Simulation summary

rev-vdW-DF2 gives the band of the C-C stretch of CH bonded to two C and Ru (mixed with the bend of CH bonded to two C and Ru; the lower in wavenumber of 2 such; 2 modes per cell) at the reacting site after the step O-H* + Ru(EtCp)2 → O-Ru(EtCp)* + EtCpH on hydroxylated (0001) surface of α-Al2O3 at a bridging OH coverage of 15.3 nm⁻² (cell area 1.4 nm²) (remark: the product may have lower forms) a mean bond distance of the stretching bonds of 1.444 Å.
r²SCAN+rVV10 predicts that Re_5/GaAs(110) (clean surface) (without surface reaction) (remark: this method missed its lab check; rests on an intact structure that is metastable against reacting with the surface; the flat form isn't level) has an E(heaped or upright) − E(flat-lying) of -0.79 eV.
DFT-r2SCAN gives the phosphorus-titanium pair (P_Si–Ti_Si) in β-silicon nitride (lowest-energy structure taken separately for each charge) (remark: the supercell may bias an open shell's anisotropy; not checked against measurements) a change in formation energy per unit tensile biaxial strain in the (001) plane for charge state -2 with the Fermi level at the valence band maximum of -341 meV/%, a rate of change of the formation energy with uniaxial-stress tensile strain along [100], q = -2, Fermi energy at the valence band edge, lowest value over orientations of -196 meV/% and a strain coefficient of the formation energy (tension positive) for uniaxial loading along [100] with free lateral relaxation, most positive over orientations, charge -2, Fermi level at E_V of -49 meV/%.
rev-vdW-DF2 gives SiH4 on F/Ir(211) at an F precoverage of 12.8 atoms/nm² (surface cell area 1.09 nm²) (remark: the layer rearranges into a higher form than its reference, and a lower one may exist; a pose with a barely broken bond is lower; an adsorbed state may be short-lived; it may split as it lands) a total net Bader charge summed over the adsorbate atoms of 0.96 e, an adsorption-induced work function shift Δφ of -0.52 eV and a highest adsorbate normal-mode frequency (harmonic approximation) of 2196 cm-1.
PBE0-D3(BJ)//ωB97X-D3(BJ) predicts that gaseous Ru(vtms)(CO)4 (name: tetracarbonyl(vinyltrimethylsilane)ruthenium) (remark: not checked against measurements) has an ionisation energy (vertical) of 8.02 eV, an ionization energy (adiabatic) of 7.24 eV, an AEA of 0.84 eV and a first VDE of the corresponding monoanion of 2.01 eV.
DFT-r2SCAN predicts that ruthenium interfacial diffusion at the coincidence-lattice interface of Rh(111) against Si3N4(0001) in its β phase (25:3 lattice match, 30° rotation, strains of 2% and 2% in Si3N4) (remark: this method missed its lab check; an idealized interface) has an E_a along [-101], with any defect formation energy included of 3.14 eV and an E_a along [1-21], with any defect formation energy included of 3.14 eV.
rev-vdW-DF2//r²SCAN+rVV10 gives the reaction HfCl* + F* + HCl(g) → HfCl2* + HF(g) at a top Hf atom (originally bonded to 6 F) on HfF4(-111) (1.78 nm² cell) (remark: not checked against measurements) a reaction energy of ligand uptake of 0.23 eV.
CCSD(T)//ωB97X-D3(BJ) gives the gas-phase dissociative electron attachment e⁻ + TeH(OtBu) → Te(OtBu)⁻ + H (remark: not checked against measurements) a minimum energy thermochemically required for the reaction at 0 K of 0.74 eV.
DFT-HSE06 predicts that Be on Al's site next to a vacancy of N in wurtzite AlN [P63mc] (charge -1, spin 1/2, about Cs symmetry, nucleus: N with 4 Al at 1.88 to 1.90 Å, 1.9 Å from the atom with the most spin) has a ¹⁴N A-tensor eigenvalue of smallest magnitude of 15.9 MHz, an intermediate-magnitude principal value of the ¹⁴N hyperfine tensor of 16.2 MHz, a principal ¹⁴N hyperfine coupling constant of largest magnitude of 20.6 MHz and a core-polarization contribution to the ¹⁴N isotropic hyperfine coupling constant of -1.06 MHz.
r²SCAN+rVV10 gives the reaction Ge2H6(g) + Cl* → GeH3* + GeH3Cl(g) (exchange with a surface group; the two bonds swap partners) at a surface Ge atom on chlorine-covered germanium (110) surface (1.36 nm² surface cell) (remark: includes the strain of a crowded layer) a zero-point correction to E_ads before reaction of 0.02 eV.
LAK on r²SCAN geometries predicts that a Zn atom (bonded to 4 O; 3.49 Å from the defect) at interstitial H (charge -1; as a hydroxyl; nearest metals Ga at 2.5 Å, In at 2.7 Å, Ga at 2.9 Å, In at 2.9 Å and Ga at 3.1 Å) in a-InGaZnO (In:Ga:Zn = 2:3:1) (remark: such values missed their lab check; a learned potential made the glass; metals trap two of the electrons, and in HSE06 such forms are almost never as stable as charge +1) has a ⁶⁷Zn quadrupolar coupling constant C_Q of 22.7 MHz.
DFT-r2SCAN gives Nb on Ga's site in zinc-blende GaP [F-43m] (in its lowest form at each charge) (remark: the spin is unsure; not checked against measurements) a (0/-) thermodynamic transition level above the valence band edge of 1.80 eV, a pressure derivative of the (0/-1) level position above the valence-band maximum of -9 meV/GPa and a pressure coefficient of the (0/-1) transition level relative to the conduction band, as depth below the CBM of -10 meV/GPa.
r²SCAN on HSE06 geometries predicts that Ti on Zr's site next to interstitial F in monoclinic ZrO2 [P21/c] (charge -2, spin 1/2, about C1 symmetry, nucleus: O with 3 Zr at 2.13 to 2.20 Å and 1 Ti at 2.30 Å, 2.3 Å from the atom with the most spin) (remark: in a test radical the isotropic part was over 25% off the all-electron value) has an isotropic ¹⁷O hyperfine constant A_iso of -3.44 MHz and an electron–nuclear dipolar coupling constant T for ¹⁷O (A∥ = A_iso + 2T) of -1.72 MHz.
PBEsol ΔSCF on r²SCAN+rVV10 geometries gives a Si atom (bonded to 2 C and 2 Cl) of intact adsorbed SiMe2Cl2 on bare NiSi (010) substrate (Pnma axes, b < a, c) (surface coverage 0.89 nm⁻²) (remark: its lab check passed, but had no case like this; the thin slab distorts; the surface is metastable, as it has a lower form; at best metastable, as a reacted form is lower) a Si 2p3/2 core-level binding energy relative to E_F (calibrated against one experimental peak) of 102.40 eV and a Si 2p3/2 BE shift from the substrate signal of 2.64 eV.
DFT-r2SCAN predicts that gold diffusing interstitially in NbSi2 (niobium disilicide) [P6222] has a Q_Bader(Au), lowest-energy state of -2.46 e, a μ(Au) in the lowest-energy state of 0 Bohr magnetons, a defect relaxation volume in the ground state of 27.4 Å³, a minimum Au-Si distance in the ground state of 2.27 Å and a minimum Au-Nb distance in the ground state of 2.75 Å.
HSE06 on r²SCAN+rVV10 geometries predicts that rocksalt Al0.75Sc0.25N co-doped with 2.08% Hf on the cation sublattice and 2.08% C on the anion sublattice (fully relaxed Al35Sc12HfCN47 supercell, one special quasi-random structure) (remark: the same calculation in r2SCAN+rVV10 missed its lab check) has an E − E_wz of 155.6 meV per formula unit.
DLPNO-CCSD(T)/CBS//B3LYP-D4 plus ωB97M-V/SMD solvation gives H3O⁺-mediated Si–O bond hydrolysis in Si(CH3)2(OH)–OH (low-k SiCOH cluster model) in aqueous solution (with 3 extra explicit water molecules and 1 M etchant, via an associative route) (remark: this method missed its lab check; the change with temperature is unreliable; probably too high, as the hydronium must stay beside the bond) a base-10 logarithm of the per-bond Eyring rate in s⁻¹ at 80 °C and an etchant concentration of 1 mol L⁻¹ of -0.5 and a base-10 logarithm of the per-bond Eyring rate in s⁻¹ at 160 °C and an etchant concentration of 1 mol L⁻¹ of 0.2.
DFT-r2SCAN predicts that a Zn atom (bonded to 4 O; 3.85 Å from the defect) at interstitial H (charge -1; as a hydroxyl; nearest metals Zn at 2.5 Å, In at 2.6 Å, In at 2.9 Å, In at 2.9 Å and In at 3.0 Å) in amorphous In-Zn oxide (In:Zn = 5:1) (remark: not checked against measurements; a learned potential made the glass; it may ionize in a larger cell; metals trap two of the electrons, and in HSE06 such forms are almost never as stable as charge +1; without the cell's charged background, about 0.2 eV higher per unit of positive charge; with the core hole its sign may differ) has a Zn 1s binding energy shift in the initial-state approximation, relative to the Zn mean in the pristine film of -0.35 eV and an initial-state chemical shift of the Zn 1s XPS binding energy from the same atom's defect-free value of -0.06 eV.
DFT (LDA) predicts that Ba,Ta-codoped polar orthorhombic HfO2 (Pca2₁) with 6.25% Ba and 12.5% Ta on the cation sites (fully relaxed at zero stress, one Hf26Ta4Ba2O64 special quasirandom structure, uniform switching path that exchanges the polar and spacer layers) (remark: not checked against measurements) has an end-point energy difference of the switching path (final minus initial) at fixed dopant arrangement of -0.6 meV per formula unit and a P_s along c (ΔP/2) of 52.3 μC/cm2.
r²SCAN-D4/SMD//B3LYP-D4 predicts that the aqueous cleavage of the Si-Si bond of Si(OSiH3)(SiH3)(OH)-SiH3 (a cluster model of silicon with oxygen) by F⁻ (with 3 extra explicit water molecules and 1 M etchant, via an associative route) (remark: this method missed its lab check) has a free energy of activation ΔG_act (25 °C, max. rise from reactants or any prior minimum) of 45.0 kJ mol⁻¹ and a base-10 logarithm of the per-bond Eyring rate in s⁻¹ at 25 °C and an etchant concentration of 1 mol L⁻¹ of 4.9.
DFT-r2SCAN gives CdTe (cadmium telluride) [F-43m] (pure shear stress on the (001) plane in the [110] direction) a separation of the cadmium–tellurium neighbours most extended by the load when sheared to 0% strain of 2.838 Å, a separation of the cadmium–tellurium neighbours most extended by the load when sheared to 1.4% strain of 2.842 Å, a separation of the cadmium–tellurium neighbours most extended by the load when sheared to 3.5% strain of 2.847 Å, a separation of the cadmium–tellurium neighbours most extended by the load when sheared to 7% strain of 2.859 Å, a separation of the cadmium–tellurium neighbours most extended by the load when sheared to 10.5% strain of 2.873 Å and a separation of the cadmium–tellurium neighbours most extended by the load when sheared to 14% strain of 2.888 Å.
RPBE predicts that RuSi (ruthenium monosilicide) [Pm-3m] ([001] shear on (110) at fixed hydrostatic p = 4 GPa, other σ_ij relaxed, σ and ε taken with respect to the unsheared state at p) (remark: past the first instability in r2SCAN) has a true (Cauchy) shear stress when sheared by 35% of 15.8 GPa, a true (Cauchy) shear stress when sheared by 38.5% of 15.7 GPa and a true (Cauchy) shear stress when sheared by 42% of 15.4 GPa.
DD-r²SCAN predicts that Sr on Hf's site next to W on Hf's site in monoclinic HfO2 [P21/c] (in its lowest form at each charge) (remark: not checked against measurements) has an algebraically smallest eigenvalue of P_ij, the elastic dipole tensor, in the 0 charge state (positive if the crystal expands) of 4.6 eV, an intermediate eigenvalue of the elastic dipole tensor in charge state 0 (positive for lattice expansion) of 12.1 eV and a largest eigenvalue of the defect force-dipole tensor at charge 0 (positive when the defect expands the lattice) of 15.1 eV.
G0W0@ωB97X-D3(BJ)//ωB97X-D3(BJ) predicts that gaseous CF2BrCF2Br (name: 1,2-dibromotetrafluoroethane) has an ionization energy of occupied level 7, counted from the highest, degenerate levels grouped of 15.7 eV, an ionization energy of occupied level 8, counted from the highest, degenerate levels grouped of 15.9 eV, an ionization energy of occupied level 9, counted from the highest, degenerate levels grouped of 16.3 eV, an ionization energy of occupied level 10, counted from the highest, degenerate levels grouped of 16.9 eV, an ionization energy of occupied level 11, counted from the highest, degenerate levels grouped of 17.5 eV and an ionization energy of occupied level 12, counted from the highest, degenerate levels grouped of 18.7 eV.
binary-encounter-Bethe (BEB) theory on G0W0 levels//ωB97X-D3(BJ) predicts that gaseous CoCl2(C2H4) (name: dichloro(ethylene)cobalt) (remark: not checked against measurements) has a total electron-impact ionization cross section Q_ion(100 eV) of 14.7 Å², a total electron-impact ionization cross section Q_ion(200 eV) of 12.2 Å², a total electron-impact ionization cross section Q_ion(500 eV) of 7.49 Å² and a total electron-impact ionization cross section Q_ion(1000 eV) of 4.64 Å².
PBEsol on HSE06 geometries predicts that zinc-site iridium (Ir_Zn) in B4 zinc oxide (charge +2, spin 1/2, about Cs symmetry, nucleus: Ir with 5 O at 1.92 to 2.07 Å, part of the defect and with the most spin) (remark: transition-metal guests' couplings missed their lab check; sensitive to the k-mesh; rough, as it's sensitive to the k-mesh; the orbital term is left out, and may be large; the isotropic part lacks core polarization) has an anisotropic ¹⁹³Ir hyperfine constant b (A∥ = a + 2b) of -16.5 MHz.
rev-vdW-DF2 predicts that HCOOH on O/Ru(10-15) at an O precoverage of 8.9 atoms/nm² (surface cell area 1.35 nm²) (remark: the search may have missed a lower arrangement of the layer) has a total net Bader charge summed over the adsorbate atoms of 0.08 e, an adsorption-induced work function shift Δφ of -0.49 eV and a highest adsorbate normal-mode frequency (harmonic approximation) of 3008 cm-1.
DFT-PBEsol gives the band of the bend of SiH bonded to three Si (the higher in wavenumber of 2 such; one mode per cell) at the reacting site after the step BH3(g) → BH2* + H* (at neighbouring atoms of two dimers in one row (bare Si and bare Si)) on otherwise H-passivated Si(001)-(2×1) surface (cell area 2.4 nm²) (remark: not checked against measurements; the product may have lower forms) an infrared intensity I_⊥ (per cell, field perpendicular to the surface plane) of 0.1 km/mol.
DFT-r2SCAN gives an In atom (bonded to 5 O; 3.45 Å from the defect) (the lower in coupling of 2 such) at an O vacancy with one H 3.7 Å away (charge -1; as H on metal; the missing O was bonded to 2 In and 1 Ga; the metals nearest to the vacant site are In at 2.0 Å, In at 2.0 Å, In at 3.4 Å, In at 3.4 Å and In at 3.5 Å) in amorphous InGaO_x (In/Ga = 3/1) (remark: such values missed their lab check, which had only other elements; a learned potential made the glass; metals trap two of the electrons, and in HSE06 such forms are almost never as stable as charge +1; the sign means little, as η is near 1) a C_Q(¹¹⁵In) of -190 MHz and an electric field gradient asymmetry parameter of 0.98.
HSE06 at r²SCAN's lattice predicts that the gallium-silicon pair (Ga_Hf–Si_Hf) in ordered Hf0.5Zr0.5O2 [Pc] (polar o-phase, Hf/Zr on alternating (001) planes, q = -1, defect point group C1) has a ⟨d(Si–O)⟩ over 4 O neighbors of the defect Si of 1.656 Å.
r²SCAN+rVV10 on rescaled r²SCAN geometries predicts that C migration by the interstitial mechanism in Ti5Si3 [P63/mcm] (remark: not checked against measurements; a lower path may have been missed) has an E_m (3D diffusion, without ZPE) of 3.92 eV and a 3D diffusion barrier with r2SCAN zero-point correction of 3.90 eV.
ωB97X-D3(BJ) gives the reactant complex of the gas-phase protolysis MoO2(acac)2 + H2O2 → MoO2(acac)(OOH) + Hacac (singlet; Hacac: acetylacetone (enol), acac: acetylacetonate) a r(Mo–O) of the scissile bond of 1.99 Å, a Mo-O Mayer bond order (bond broken by the reaction) of 0.96, a r(H–O) of the scissile bond of 0.98 Å, a H-O Mayer bond order (bond broken by the reaction) of 0.94, a separation of the molybdenum and oxygen atoms between which the reaction forms a bond of 3.93 Å and a Mo-O Mayer bond order (bond formed by the reaction) of 0.00.